Formula, Space group, Case, Method, Remark, Result
amorphous HfO2 with 6.7 OH per nm², -, "tetrakis(dimethylamido)hafnium adsorbed on a full inhibitor layer of 1,2,4-triazole (bound by triazole + OH* → C2H2N3* + H2O; 4.2 per nm²), 1.19 nm² cell", transition-state theory on r2SCAN+rVV10, not checked against measurements; one patch of a glass that a learned potential made; with estimated vibrations, "Arrhenius activation energy of molecular desorption at 250 °C 1.29 eV; log10 of the desorption prefactor of the molecularly adsorbed species in s⁻¹ at 250 °C 22.1; 150 °C rate constant for desorption as the intact molecule, as log10(k/s⁻¹) 6.6; 250 °C rate constant for desorption as the intact molecule, as log10(k/s⁻¹) 9.6; 350 °C rate constant for desorption as the intact molecule, as log10(k/s⁻¹) 11.6"
gas-phase dissociation toluene → CH2Ph + H, -, -, CCSD(T)//ωB97X-D3(BJ), not checked against measurements, D_0 3.85 eV
α-cristobalite SiO2(101) slab terminated by 4.9 single Si–OH groups per nm² of surface, -, "etch step (*O)TiF3 + HF(g) → *OH + TiF4(g) (HF breaking the last Ti-O back bond; once the site has reacted with 2 HF; Ti in place of the reacting Si atom; the site also has a dative bond to *OH), 1.63 nm² surface cell", HSE06-D3(BJ)//r2SCAN+rVV10, r2SCAN+rVV10 missed its lab check on barriers; a higher saddle may lie on the way, intrinsic activation barrier (referenced to the adsorbed reactants) 1.04 eV; ΔE_TS vs. isolated reactants 0.51 eV; transition-state energy relative to the adsorbed products 0.63 eV
InGaZnO4, P2/m, "vacancy of Zn, Ga and Zn ordered in rows, charge -1, spin 1/2, about Cs symmetry, nucleus: Zn with 4 O at 1.96 to 2.02 Å, 4.39 Å from the atom with the most spin", DD-PBE0 on HSE06 geometries, this charge is never the stable one; the isotropic part lacks core polarization, ⁶⁷Zn Fermi contact parameter a -2.30 MHz; ⁶⁷Zn anisotropic hyperfine constant b (A∥ = a + 2b) 0.33 MHz
Al self-diffusion along the Σ5 (310)[001] symmetric tilt grain boundary in fcc Al, -, -, DFT-r2SCAN, this method missed its lab check, Q ∥ [001] (incl. any defect formation) 0.69 eV; Q ∥ [1-30] (incl. any defect formation) 1.02 eV; activation energy in the easiest direction minus the bulk value -0.83 eV
non-crystalline Ga2O3, -, "Ga atom (bonded to 5 O; 3.88 Å from the defect) at an O vacancy (charge +2; the missing O was bonded to 3 Ga; nearest metals Ga at 2.2 Å, Ga at 2.4 Å, Ga at 2.7 Å, Ga at 3.4 Å and Ga at 3.5 Å)", DFT-r2SCAN, such values missed their lab check; a learned potential made the glass, ⁷¹Ga QCC (C_Q) 10.4 MHz; EFG tensor asymmetry 0.68
the reactant complex of the gas-phase insertion InCl3 + SiF2 → In(SiClF2)Cl2, -, singlet, PW6B95-D3(BJ)//ωB97X-D3(BJ), not checked against measurements, enthalpy change from the free reactants at 298 K -49.9 kJ/mol
amorphous In-Ga-Zn-O (In:Ga:Zn = 1:1:2), -, "In atom (bonded to 5 O; 3.54 Å from the defect) at an O vacancy holding one H (charge -1; as H on metal; the missing O was bonded to 1 In and 2 Zn; nearest metals Zn at 1.9 Å, Zn at 2.3 Å, Zn at 2.9 Å, In at 2.9 Å and Zn at 3.3 Å)", DFT-r2SCAN, "not checked against measurements; a learned potential made the glass; it may ionize in a larger cell; metals trap two of the electrons, and in HSE06 such forms are almost never as stable as charge +1; includes a lasting rearrangement of the glass; without the cell's charged background, about 0.2 eV higher per unit of positive charge; with the core hole its sign may differ", "In 1s binding energy shift in the initial-state approximation, relative to the In mean in the pristine film 0.12 eV; initial-state In 1s core-level binding energy shift relative to the same atom in the defect-free structure 0.04 eV"
gaseous LaS⁻, -, "singlet, anion of: lanthanum monosulfide", ωB97X-D3(BJ), -, ZPE 0.028 eV; harmonic frequency 451 cm-1
polar o-ZrO2 co-doped with cation-site Ga (3.12%) and anion-site F (1.56%), -, "fully relaxed, single Zr31GaO63F SQS", DFT-HSE06, -, "⟨ε^S⟩, static relative permittivity 24.7; static dielectric constant for E ∥ a (long axis), clamped cell 20.8; ε_22^S (static) 26.5; clamped static relative permittivity along the polar axis c 26.9"
aqueous [Ru(NH2OH)2(H2O)4]²⁺ ion, -, "octahedral, singlet, ligand bound by 2 amine N, protonated at O on N ×2; ligand, in any protonation state: hydroxylamine", ωB97M-V/SMD//B3LYP-D4 with no outer waters, -, "highest occupied MO energy -8.404 eV; LUMO energy level (E_LUMO, potentially a diffuse state) 0.411 eV; implicit solvation energy -885.0 kJ/mol; dipole moment relative to the centre of mass 5.16 D"
reaction Mo((CH3)3CN)2(N(CH3)2)(NH2)* → Mo((CH3)3CN)2(N(CH3)2)* + NH2* on Mo/N-terminated β-Mo2N(001), -, -, rev-vdW-DF2, this method puts whole depositions too far uphill; the program warned about an electronic state, "reaction energy relative to isolated adsorbed species, without coadsorbate interactions 0.57 eV"
β-Si3N4(0001) with 6.0 OH and 6.0 NH per nm², -, "reaction N-H* + RuO4 → N-RuO3(OH)*, 1.50 nm² cell", rev-vdW-DF2//r2SCAN+rVV10, r2SCAN+rVV10 missed its lab check on barriers; a lower path may exist; the slab has a lower form, ΔE‡ (from the adsorbed state) 2.25 eV; saddle-point energy relative to the isolated reactants 1.93 eV
t-Hf0.5Zr0.5O2:Y (P42/nmc) with 6.25% Y on the cation sublattice and 1.56% charge-compensating V_O on the O sublattice, -, "fully relaxed, single Hf15Zr15Y2O63 SQS", r2SCAN+rVV10, -, shortest pseudocubic lattice parameter 5.080 Å; median of the three pseudocubic lattice parameters 5.089 Å; longest cell edge in the pseudocubic setting 5.166 Å
single Ta adatom at a close-packed step of W(110), -, -, DFT-PBEsol, the same calculation in r2SCAN+rVV10 missed its lab check on metal adatoms, "adsorption energy at the step foot, relative to the free atom (negative = bound) -8.910 eV"
GeAsSe, Pnna, Sb_{Se}, r2SCAN+rVV10, -, "no. of unpaired electrons for defect charge +1 0.0; no. of unpaired electrons for defect charge 0 1; no. of unpaired electrons for defect charge -1 0.0; Sb site-projected magnetic moment inside the PAW augmentation sphere, defect charge 0 0.26 μ_B"
gold, -, "migration of the W_{Au}–v_{Au} pair, path: the lowest for long-range travel", RPBE, the same calculation in PBEsol missed its lab check, "lowest eigenvalue of the saddle-point elastic dipole tensor relative to the orientation-averaged ground state (positive for lattice expansion) 1.3 eV; intermediate principal value of the saddle-point elastic dipole tensor relative to the orientation-averaged ground state (positive = expansive) 2.5 eV; highest principal value of the activation elastic dipole tensor (saddle point minus orientation-averaged ground state, positive for expansion) 8.4 eV"
4H-carborundum, -, "Si_{C}, k configuration on the C sublattice, M(q = +1) = 1 μ_B, M(q = 0) = 0 μ_B", HISS, -, total mass-weighted distortion ΔQ (+1/0) 0.77 amu^½ Å; maximum ionic displacement between the +1 and 0 charge states 0.06 Å
"Pmmn Cu3Al(100) with a flat, clean surface", -, "primitive surface cell, with the a axis shorter than b", DFT-r2SCAN, not checked against measurements, interband reflection probability of electrons 0.13
carbon, Fd-3m, "slip by 1/6[11-2] on the (111) plane, glide set", HSE06 on r2SCAN geometries, not checked against measurements, "unstable SFE with out-of-plane relaxation only 6284 mJ/m²; generalized stacking fault energy (GSFE) at the end of the slip path, relaxed only normal to the fault plane 315 mJ/m²"
Lu3Ni7B2, P6_3/mmc, r2SCAN-optimized geometry, DFT-HSE06, -, average carrier speed at the Fermi level 4.29 ×10⁵ m/s
Si(110) covered with hydrogen except at the reacting site, -, "band of the symmetric stretch of H bonded to two Si (one mode per cell) at the reacting site after the step Si2H5* → SiH* + SiH4(g) (at two bonded surface atoms (Si-Si2H5 and Si-H)), cell area 1.3 nm²", r2SCAN+rVV10, the product may have lower forms, "harmonic vibrational frequency 926 cm-1; harmonic freq. (deuterated, H → D) 657 cm-1"
gas-phase reaction GeF2Cl2 → GeFCl2 + F, -, -, PBE0-D3(BJ), -, "R(Ge-F_LG) in the reactant, LG = leaving group 1.700 Å; total Mayer-Wiberg bond order to the leaving ligand 0.68; relaxed force constant of the bond that breaks 498 N/m; q_Bader(LG), reactant (LG = leaving group) -0.69 e; ΔE_elec for dissociation into unrelaxed fragments 500 kJ/mol"
Mn_Hf defect in a free-standing 1T-HfSe2 monolayer, -, -, DFT-HSE06, "a hybrid suits the metal reservoir poorly; a lower bound, as the guest's own compounds aren't counted; not checked against measurements", "neutral defect formation energy under Hf-rich conditions, with μ_Mn referenced to α-Mn 3.18 eV; neutral defect formation energy under Se-rich conditions, with μ_Mn referenced to α-Mn -1.47 eV"